Computed values

We ran r2SCAN on HSE06 geometries on the vacancy-hydrogen pair (V_O–Hᵢ) in alpha-quartz silica (charge 0, spin 1/2, about C1 symmetry, nucleus: O with 2 Si at 1.62 to 1.63 Å, 1.63 Å from the atom with the most spin) (remark: this charge is never the stable one) and found that its quadrupole coupling eQVzz/h of ¹⁷O is -4.53 MHz and its net spin on the atom (in its Voronoi cell) is 0.068 electrons.
We ran DD-PBE0 on HSE06 geometries on the hafnium-oxygen pair (Hf_In–Oᵢ) in InGaZnO₄ (IGZO) (P2/m, monoclinic) (Ga and Zn ordered in rows, charge +2, spin 1/2, on the In site with 6 O at a mean 2.19 Å, about Cs symmetry, nucleus: O with 1 Zn at 2.03 Å, 1 Hf at 2.17 Å and 2 In at 2.17 to 2.19 Å, 2.67 Å from the atom with the most spin, mean of 2 alike) (remark: the sign means little, as η is near 1) and found that its quadrupole coupling eQVzz/h of ¹⁷O is 0.53 MHz.
We ran r2SCAN on HSE06 geometries on the vacancy-vacancy pair (VHf–VO) in ferroelectric orthorhombic hafnium oxide (charge -1, spin 1/2, on the O site with 3 Hf at a mean 2.10 Å, about C1 symmetry, nucleus: O with 3 Hf at 2.03 to 2.14 Å, 2.72 Å from the atom with the most spin) (remark: this charge is never the stable one; the electron may be partly the host's own) and found that its quadrupole coupling eQVzz/h of ¹⁷O is 2.09 MHz and its net spin on the atom (in its Voronoi cell) is 0.020 electrons.
We ran r2SCAN on HSE06 geometries on a lanthanum-on-zirconium substitution (LaZr) in monoclinic zirconia (P2₁/c, monoclinic) (charge +2, spin 3/2, about C1 symmetry, nucleus: O with 3 Zr at 2.16 to 2.30 Å and 1 O at 2.39 Å, with the most spin) (remark: a lower, rearranged state exists) and found that its quadrupole coupling eQVzz/h of ¹⁷O is -12.3 MHz and its net spin on the atom (in its Voronoi cell) is 0.709 electrons.
When C on Al's site in α-Al2O3 (R-3c) (charge 0, spin 1/2, about C3 symmetry, nucleus: O with 1 C at 1.40 Å and 3 Al at 1.95 to 2.19 Å, 1.4 Å from the atom with the most spin, mean of 3 alike) is calculated with r2SCAN on HSE06 geometries, the quadrupole coupling eQVzz/h of ¹⁷O is -9.24 MHz and the net spin on the atom (in its Voronoi cell) is 0.056 electrons.
When the germanium-vacancy pair (GeGa–VGa) in beta-gallium oxide (C2/m, monoclinic) (charge -1, spin 1/2, on the Ga site with 4 O at a mean 1.84 Å and the Ga site with 4 O at a mean 1.84 Å, about Cs symmetry, nucleus: O with 3 Ga at 2.01 to 2.07 Å, with the most spin) is calculated with r2SCAN on HSE06 geometries (remark: this charge is never the stable one), the quadrupole coupling eQVzz/h of ¹⁷O is -12.4 MHz and the net spin on the atom (in its Voronoi cell) is 0.785 electrons.
When F on O's site next to a vacancy of Zn in wurtzite ZnO (P63mc) (charge 0, spin 1/2, about C1 symmetry, nucleus: O with 3 Zn at 2.00 to 2.01 Å, with the most spin) is calculated with r2SCAN on HSE06 geometries, the quadrupole coupling eQVzz/h of ¹⁷O is -5.99 MHz and the net spin on the atom (in its Voronoi cell) is 0.527 electrons.
We ran r2SCAN on HSE06 geometries on interstitial nitrogen (Nᵢ) in HfZrO₄ (HZO) (Pc, monoclinic) (polar orthorhombic phase, Hf and Zr in alternate (001) planes, charge +2, spin 1/2, about C1 symmetry, nucleus: O with 1 N at 1.37 Å, 2 Hf at 2.25 to 2.27 Å and 1 Zr at 2.54 Å, 1.37 Å from the atom with the most spin) and found that its quadrupole coupling eQVzz/h of ¹⁷O is -12.3 MHz and its net spin on the atom (in its Voronoi cell) is 0.107 electrons.
When F on O's site in HfSiO4 (I41/amd) (charge 0, spin 1/2, about Cs symmetry, nucleus: O with 1 Si at 1.61 Å and 2 Hf at 2.17 Å, 1.61 Å from the atom with the most spin) is calculated with DD-PBE0 on HSE06 geometries (remark: this charge is never the stable one; the sign means little, as η is near 1), the quadrupole coupling eQVzz/h of ¹⁷O is 2.71 MHz.